Task: estimate the LAK result for Pb3S2Se(11-20) surface (P-3m1) (thickness t = 6.3 Å) (remark: doubtful: it includes the strain energy of another functional's geometry).
Answer: surface energy γ 0.57 J/m2

Q: What does PBEsol give for HgTe(100) surface (I-4m2) (thickness t = 5.9 Å)?
A: The surface energy γ is 0.17 J/m2.

Q: What does PBE give for Cs2FI(11-20) surface (R-3m) (thickness t = 9.6 Å)?
A: The surface energy γ is 0.03 J/m2.

Q: What does PBEsol give for Mg2AsCl(11-20) surface (R3m) (thickness t = 8.7 Å)?
A: The surface energy γ is 0.30 J/m2.

Task: estimate the PBEsol result for GaAl4As5(100) surface (Imm2) (thickness t = 4.0 Å).
Answer: surface energy γ 0.66 J/m2

Q: What does r2SCAN+SOC give for MoNbAs2(10-10) surface (P-3m1) (thickness t = 8.6 Å) (remark: doubtful: it includes the strain energy of another functional's geometry)?
A: The surface energy γ is 1.45 J/m2.

Q: What does PBE give for the (110) surface of Cs2NaScF6 (Fm-3m) (6.1 Å film) (remark: doubtful: it includes the strain energy of another functional's geometry)?
A: The surface energy γ is 0.40 J/m2.

Task: estimate the SevenNet-0 (machine-learned potential) result for chalcopyrite MgGeP2(110) surface (thickness t = 8.2 Å).
Answer: surface energy γ 0.65 J/m2

Q: What does PBEsol+D3(BJ) give for In4N3Cl3(010) surface (Cm) (thickness t = 7.6 Å) (remark: doubtful: it includes the strain energy of another functional's geometry)?
A: The surface energy γ is 0.60 J/m2.

Q: What does PBE give for HfZrTiN3(010) surface (Imm2) (thickness t = 4.5 Å)?
A: The surface energy γ is 1.39 J/m2.

Q: What does PBEsol give for YNi2B2C(100) surface (I4/mmm) (thickness t = 7.0 Å)?
A: The surface energy γ is 2.46 J/m2.

Task: estimate the PBE result for the (001) surface of Li (Fm-3m) (4.3 Å film).
Answer: surface energy γ 0.49 J/m2

Task: estimate the PET-MAD-S 1.6 (machine-learned potential) result for hexagonal TaSi2(0001) surface (thickness t = 6.6 Å).
Answer: surface energy γ 2.29 J/m2

Task: estimate the PBEsol result for rock-salt ScSe(001) surface (Fm-3m) (thickness t = 5.4 Å).
Answer: surface energy γ 0.38 J/m2

Task: estimate the EAM (force field) result for Fe3Ni2(110) surface (I4/mmm) (thickness t = 7.1 Å).
Answer: surface energy γ 1.66 J/m2

Q: What does PBE give for the (010) surface of AuAl (P21/m) (7.0 Å film)?
A: The surface energy γ is 0.99 J/m2.